Li2CdSnPb2 (No. 160) by MACE-MPA-0 (machine-learned potential) -> bulk modulus 29 GPa
RuCo7 (No. 35) by PBEsol -> mean density of states in a window of roughly ±0.2 eV centred on EF 1.245 states/eV per atom, spin polarisation near the Fermi level -12.89 %, maximum local spin moment 1.676 μ_B
NbSi5C3Ge3 (P3m1) by rSCAN -> mean density of states in a window of roughly ±0.4 eV centred on EF 0.277 states/eV per atom
FeReO3F2 (No. 63) by PBE+U -> maximum local spin moment 3.730 μ_B
CdZn2S2Se (No. 156) by PBEsol+D3(BJ) -> effective mass of electrons 0.13 m_0
Sn3SiC4 (No. 215), +0.8% biaxial strain in the (001) plane by PBE+D3 -> effective mass of electrons 0.47 m_0
Ga3AlSb4 (No. 9) by AM05 (remark: doubtful: it includes the strain energy of another functional's geometry) -> relative energy E_rel (reference: Pm ordering) -0.023 meV atom⁻¹
anti-CdI2-type dititanium monoxide by LDA -> V/N 11.6 Å^3/atom
HfZr5Ti4Si6 (Amm2), +2% biaxial strain in the (001) plane by PBE -> mean density of states in a window of roughly ±0.4 eV centred on EF 0.642 states/eV per atom, energy relative to the unstrained structure 10.83 meV atom⁻¹, direction-averaged in-plane stress σip (positive for tension) 5.215 GPa
Sb4Ga3BN8 (Pm) by PET-OMat-S (machine-learned potential) -> enthalpy of formation 0.03 eV/atom
titanium(IV) sulfide (No. 194) by PBE+D3(BJ) (remark: doubtful) -> mean density of states in a window of roughly ±0.2 eV centred on EF 0.287 states/eV per atom
lithium metaarsenate (No. 167) by PBEsol -> lowest optical phonon frequency at Γ (imaginary shown as negative) -28.15 1/cm, mean electronic dielectric constant ε∞ 3.886, orientationally averaged refractive index in the long-wavelength limit 1.971, optical anisotropy Δn (ne − no) -0.144